{"compound": "paolovite (Pd2Sn)", "system": "Mo_{Sn}, site fraction 1/8", "method": "DFT (PBEsol)", "lattice parameter along the a axis [Å]": 5.614, "b-axis length [Å]": 4.175, "c [Å]": 8.297, "⟨d⟩ from the doped site to its 10 NNs [Å]": 2.726, "relative change in mean atomic volume [%]": -1.424}
{"compound": "β-RbCrCl3(100) surface", "system": "film 6.0 angstroms in thickness", "method": "r2SCAN+rVV10", "remark": "not the ground state", "computed E_g [eV]": 0.9}
{"compound": "ordered TiTa0.5Nb0.5Al6", "space_group": "P4/mmm, No. 123", "method": "DFT (r2SCAN)", "electronic density of states near the Fermi level (within about 0.4 eV) [states/eV per atom]": 0.289}
{"compound": "β-MoGe2", "space_group": "I4/mmm, No. 139", "system": "Be_{Ge}, site fraction 1/18", "method": "DFT (r2SCAN)", "substitutional energy [eV]": 0.4}
{"compound": "ordered In0.75Ga0.25P0.25As0.75", "space_group": "P1, No. 1", "system": "V_{As}[0] (next to 4 In), supercell size: 32 atoms, reference: pure elements", "method": "MACE-MPA-0+D3(BJ) (machine-learned potential)", "E_f [eV]": 1.5}
{"compound": "Sc3Zn4Al2(010) surface", "space_group": "C2/m, No. 12", "system": "film 8.6 angstroms in thickness", "method": "DFT (PBEsol)", "surface energy per unit area [J m⁻²]": 1.6}
{"compound": "CuInSnTe4", "space_group": "I-4", "method": "revM06", "computed E_g [eV]": 2.6}
{"compound": "CoPt5", "space_group": "P-62m, No. 189", "system": "Al_{Pt} (next to 2 Co and 10 Pt), site fraction 1/30", "method": "PBEsol+DMFT", "long-time d-shell moment in the paramagnet (maximum over sites) [Bohr magnetons]": 1.705, "max. instantaneous d moment [Bohr magnetons]": 1.964}